Computed values

Compound, System, Method, Remark, C_Q (e²qQ/h) of ⁶⁷Zn [MHz], EFG asymmetry parameter η
am-InGaZnO4, "Zn atom (bonded to 6 O; 3.89 Å from the defect) at interstitial H (charge -1; as H on metal; nearest metals In at 1.8 Å, In at 2.0 Å, Ga at 2.7 Å, Zn at 2.7 Å and Zn at 3.0 Å)", DFT-r2SCAN, "such values missed their lab check; a learned potential made the glass; usually not the lowest form at this charge; includes a lasting rearrangement of the glass; the sign means little, as η is near 1", -16.7, 0.91